- orthorhombic ScAg6Zn5 (space group Cmmm): r2SCAN meta-GGA states at the Fermi level 0.31 per eV per atom
- tetragonal Ag2MgInTe4 (space group I-4): r2SCAN+rVV10 states at the Fermi level 0.59 per eV per atom
- Ca2Mn2C2N (space group C2/m): r2SCAN meta-GGA states at the Fermi level 0.14 per eV per atom
- Sc5HfPt6 (space group Immm): r2SCAN meta-GGA states at the Fermi level 0.65 per eV per atom
- tetragonal Hf2GaBi3 (space group P-4m2): r2SCAN meta-GGA states at the Fermi level 0.41 per eV per atom
- monoclinic CrZrTe4 (space group P2/m): r2SCAN+rVV10 states at the Fermi level 0.38 per eV per atom
- monoclinic Ta3Nb2In (space group C2/m): r2SCAN meta-GGA states at the Fermi level 0.86 per eV per atom
- rhombohedral Y8As3TeSe4 (space group R-3m): r2SCAN+rVV10 states at the Fermi level 0.30 per eV per atom
- MnNb3Te6 (space group P6322): r2SCAN+rVV10 states at the Fermi level 0.45 per eV per atom
- tetragonal La2MgRh3Si4 (space group P-4m2): r2SCAN meta-GGA states at the Fermi level 0.58 per eV per atom
- monoclinic Sr8RhCu2 (space group C2/m): r2SCAN+rVV10 states at the Fermi level 0.57 per eV per atom
- α-Sm: r2SCAN meta-GGA states at the Fermi level 1.07 per eV per atom
- orthorhombic BaPd5Si2 (space group Immm): r2SCAN meta-GGA states at the Fermi level 0.42 per eV per atom
- monoclinic NiCu (space group C2/m): r2SCAN meta-GGA states at the Fermi level 0.60 per eV per atom
- BaPdAg2Ga4 (space group R-3m): r2SCAN meta-GGA states at the Fermi level 0.41 per eV per atom
- cubic NiRhZnIn (space group F-43m): r2SCAN meta-GGA states at the Fermi level 0.51 per eV per atom
- tetragonal Mg5Ag3 (space group I4/mcm): r2SCAN meta-GGA states at the Fermi level 0.17 per eV per atom
- monoclinic NbTeSe2 (space group P2/m): r2SCAN+rVV10 states at the Fermi level 0.52 per eV per atom
- tetragonal ordered NbVGe0.5Si0.5 (space group P4mm): r2SCAN meta-GGA states at the Fermi level 0.41 per eV per atom
- hexagonal CaCuP (space group P-6m2): r2SCAN meta-GGA states at the Fermi level 0.28 per eV per atom
- tetragonal SmPdSb2 (space group P4/nmm): r2SCAN meta-GGA states at the Fermi level 0.59 per eV per atom
- SrPdSb (space group I41md): r2SCAN+rVV10 states at the Fermi level 0.37 per eV per atom
- orthorhombic Ni4InSb (space group Cmcm): r2SCAN meta-GGA states at the Fermi level 0.55 per eV per atom
- rhombohedral YIn3Te4 (space group R-3m): r2SCAN+rVV10 states at the Fermi level 0.21 per eV per atom